First-principles data

Task: estimate the DFT (LDA) result for FePt in Pm-3m (using the CoFe cell parameters).
Answer: magnetic moment per atom 0.99 μB per atom
Measurements on unstrained FePt (L1_0, P4/mmm) find a saturation moment per atom of 1.7 μB (approximate value, magnetometry).

Task: estimate the SevenNet-0+D3(BJ) (machine-learned potential) result for Ga2Ca3O5Cl2 in I4/mmm (ε_[110] = -2%, uniaxial).
Answer: strain energy Es 3.387 meV atom⁻¹ and stress along the uniaxial loading direction (positive for tension) -3.913 GPa